Q: What does LDA give for MgO in the rock-salt structure with Cd occupying 8 of the 16 Mg sites in the cell (one quasi-random cell, stress-free, space group P1, pseudocubic axes a ≤ b ≤ c) (remark: the same calculation in PBEsol on the r2SCAN+rVV10 structure missed its lab check; the gap is narrow, which makes responses unsure)?
A: The optical dielectric constant along the a axis is 4.68, the ε$_∞$ along b is 4.68 and the high-frequency relative permittivity parallel to the c axis is 4.68.

Q: What does PBEsol on r²SCAN+rVV10 geometries give for TiO$_2$ in the anatase structure with 1 Ti vacancy accompanying 4 Ti-site Sb per 12 formula units (lowest arrangement found, stress-free, space group P1, the ideal anatase cell's axes a ≤ b) (remark: this method missed its lab check)?
A: The optical dielectric constant along the a axis is 5.24, the ε$_∞$ along b is 5.25 and the high-frequency relative permittivity parallel to the c axis is 5.08.

Task: estimate the PBEsol result for V/N co-substituted rutile TiO$_2$ (1 Ti-site V and 1 O-site N per 16 f.u.) (lowest arrangement found, stress-free, space group Cm, the ideal rutile cell's axes a ≤ b) (remark: the same calculation in PBEsol on the r2SCAN+rVV10 structure missed its lab check).
Answer: optical dielectric constant along the a axis 7.43, ε$_∞$ along b 7.43 and high-frequency relative permittivity parallel to the c axis 8.73

Q: What does PBEsol give for (La, P) co-doped anatase TiO$_2$ (1 La_Ti + 1 P_Ti in 16 f.u.) (lowest arrangement found, stress-free, space group P1, the ideal anatase cell's axes a ≤ b) (remark: the same calculation in PBEsol on the r2SCAN+rVV10 structure missed its lab check)?
A: The optical dielectric constant along the a axis is 6.42, the ε$_∞$ along b is 5.84 and the high-frequency relative permittivity parallel to the c axis is 5.56.

Task: estimate the LDA result for Ba-alloyed RP Sr$_4$Ti$_3$O$_{10}$ (1 Sr → Ba per 2 f.u.) (stress-free, space group Amm2, the ideal Ruddlesden-Popper cell's axes a ≤ b) (remark: the same calculation in PBEsol on the r2SCAN+rVV10 structure missed its lab check).
Answer: optical dielectric constant along the a axis 5.81, ε$_∞$ along b 5.81 and high-frequency relative permittivity parallel to the c axis 5.56

Q: What does PBEsol on r²SCAN+rVV10 geometries give for perovskite BaTiO3 with 1 Sc for Ti and 1 interstitial H in 8 formula units (lowest arrangement found, stress-free, space group P1, pseudocubic axes a ≤ b ≤ c) (remark: this method missed its lab check)?
A: The optical dielectric constant along the a axis is 5.75, the ε$_∞$ along b is 5.56 and the high-frequency relative permittivity parallel to the c axis is 5.45.

Task: estimate the PBEsol result for perovskite-phase SrZrO$_3$ with 1 gallium substituted for zirconium and 1 hydrogen interstitial for every 8 formula units (lowest arrangement found, stress-free, space group P1, pseudocubic axes a ≤ b ≤ c) (remark: the same calculation in PBEsol on the r2SCAN+rVV10 structure missed its lab check).
Answer: optical dielectric constant along the a axis 4.61, ε$_∞$ along b 4.60 and high-frequency relative permittivity parallel to the c axis 4.54

Q: What does LDA give for a perovskite superlattice with CaTiO$_3$ and CaZrO$_3$ layered parallel to the (111) plane (2 and 2 cation planes in turn, stress-free, space group Pc, pseudocubic axes a ≤ b ≤ c) (remark: the same calculation in PBEsol on the r2SCAN+rVV10 structure missed its lab check)?
A: The optical dielectric constant along the a axis is 5.37, the ε$_∞$ along b is 5.42 and the high-frequency relative permittivity parallel to the c axis is 5.42.